Simulation summary

Formula & Space group & System & Functional & Remark & Result \\
\hline
Hf3Zr2V3N8 & R3m & C substituting for N (site 3 of 8), 12.5% C & PBEsol & doubtful: the cell's symmetry or starting geometry may have kept it from a lower structure & ⟨d⟩ from the doped site to its 6 NNs 2.173 Å \\
Pb7S2Se3Te2 & P-1 & O substituting for Se (site 1 of 2), 1 in 6 & r2SCAN & doubtful: the result may have an error that comes from the set-up or the analysis & ⟨d⟩ from the doped site to its 6 NNs 2.999 Å \\
Ni$_2$SiO$_4$ & Fd$\bar{3}$m, no. 227 & phosphorus-on-nickel substitution, 1 out of 8 & r2SCAN & doubtful: a label or description may not fit the structure that was computed & ⟨d⟩ from the doped site to its 6 NNs 2.190 Å \\
Cs$_5$HBr$_4$ & Fmmm, no. 69 & selenium-on-bromine substitution (site 2 of 2), 1 out of 12 & r2SCAN & doubtful: the cells may differ in a second way, such as a distortion that only some of them made, so their differences needn't come from the stated change & ⟨d⟩ from the doped site to its 6 NNs 3.612 Å \\
AgInP$_2$Se$_6$ & P$\bar{3}$1c, no. 163 & gold-on-silver substitution, 1 out of 4 & r2SCAN+D3(BJ) & doubtful: the result may have an error that comes from the set-up or the analysis & ⟨d⟩ from the doped site to its 6 NNs 2.876 Å \\
Rb3GaF6 & P-1 & Si substituting for Ga, 1 in 4 & r2SCAN & - & ⟨d⟩ from the doped site to its 6 NNs 1.705 Å; relative change in mean atomic volume 0.979 % \\
Ni$_2$VPO$_7$ & Cm, no. 8 & palladium-on-nickel substitution, 1 out of 6 & HSE06 & doubtful: a missing or small moment may come from starting with too little spin, or none & ⟨d⟩ from the doped site to its 6 NNs 2.309 Å \\
Pb$_2$SSe & Cm, no. 8 & arsenic-on-sulfur substitution (site 3 of 3), 16.7% As doping & r2SCAN & - & ⟨d⟩ from the doped site to its 6 NNs 2.976 Å; relative change in mean atomic volume -0.560 % \\